Simulation summary

With BEEF-vdW, we obtain for Co2IrNi3Ga2 (P-4m2) a formation energy of -0.20 eV atom⁻¹. Calculations on ordered Nb0.5Ta0.5 (Cmmm) with mBEEF yield a formation energy of 0.00 eV atom⁻¹. Calculations on Nb3MoC2N2 (P3m1) with RPA@r2SCAN yield a formation energy of -0.71 eV atom⁻¹. With OFR2, we obtain for Al4V3C6 (R-3m) (remark: doubtful: it includes the strain energy of another functional's geometry) a formation energy of -0.23 eV atom⁻¹. Calculations on Ni5Mn2Sb (I4/mmm) with r2SCAN yield a formation energy of -0.18 eV atom⁻¹. Calculations on Mo3Ru2Cu3 (R32) with LDA (remark: doubtful: it includes the strain energy of another functional's geometry) yield a formation energy of 0.27 eV atom⁻¹. Calculations on BaCa5O6 (C2/m) with MACE-MPA-0 (machine-learned potential) yield a formation energy of -2.94 eV atom⁻¹. Calculations on Mn3Cu2Cd3 (Immm) with PET-OMat-S (machine-learned potential) yield a formation energy of 0.21 eV atom⁻¹. With PET-OMat-S (machine-learned potential), we obtain for Mg4Ta4FeRu3Ni4 (P-43m) a formation energy of -0.18 eV atom⁻¹. Calculations on Mn2VS4 (C2/m) with r2SCAN (remark: doubtful) yield a formation energy of -1.05 eV atom⁻¹. Calculations on SbSe2 (C2/m) (started as C2/m) with PET-MAD-S 1.6 (machine-learned potential) (remark: doubtful: it includes the strain energy of another functional's geometry) yield a formation energy of -0.22 eV atom⁻¹. With vdW-DF-cx, we obtain for LaFCl2 (R3m) a formation energy of -3.18 eV atom⁻¹.